DFT results

compound	case	method	remark	log10[k(250 °C)/s⁻¹] for the adsorbed precursor state reacting
a-SiO2 with an OH site density of 4.1 sites/nm²	reaction O-H* + Ru(dmbd)(CO)3 → O-Ru(CO)3(dmbd·H)* (Ru(dmbd)(CO)3 = tricarbonyl(2,3-dimethylbutadiene)ruthenium) at a full inhibitor layer of trimethoxy(propyl)silane (bound by Si(nPr)(OMe)3 + H* → SiC5H13O2* + CH4O; 2.8 per nm²), in-plane cell area 1.45 nm², pressure of the gas 10 Pa	transition-state theory on optB88-vdW//r2SCAN+rVV10	not checked against measurements; from a constrained structure, not a true saddle; one patch of a glass that a learned potential made; the slab has a lower form; with estimated vibrations	-41.8